Simulation summary

Calculations on an F atom (bonded to Mo, and to La of the surface; accepting 2 H bonds from O) of intact adsorbed MoF6 on hydroxylated hexagonal La2O3(0001), with 10.0 OH per nm² (coverage 0.83 per nm²) with r2SCAN ΔSCF on r2SCAN+rVV10 geometries (remark: not checked against measurements; one of several forms of this termination; the surface is metastable, as it has a lower form; a bond of the surface opens) yield an initial-state contribution to the F 1s core-level shift relative to F bonded to Mo in gas-phase MoF<sub>6</sub> of -3.69 eV.
Calculations on an F atom (in F5W; bonded to W; F-W 1.83 Å; one of 2 alike) of reacted WF6 (split into F5W (on In and O) and F (on In)) on bare bixbyite In2O3(111) (coverage 0.56 per nm²) with r2SCAN ΔSCF on r2SCAN+rVV10 geometries (remark: not checked against measurements; other products may be lower) yield an initial-state contribution to the F 1s core-level shift relative to F bonded to W in gas-phase WF<sub>6</sub> of -0.60 eV.
With r2SCAN ΔSCF on r2SCAN+rVV10 geometries, we obtain for an F atom (in FN; bonded to N) of reacted NF3 (split into FN (on Ge and Si), F (on Si) and F (on Ge)) on Cl:Si<sub>0.5</sub>Ge<sub>0.5</sub>(100)-(2×1) with both atoms of every dimer singly Cl-terminated (areal coverage of 0.82 per square nanometer) (remark: not checked against measurements; one random arrangement of the alloy; other products may be lower) an initial-state contribution to the F 1s core-level shift relative to F bonded to N in gas-phase NF<sub>3</sub> of -0.41 eV.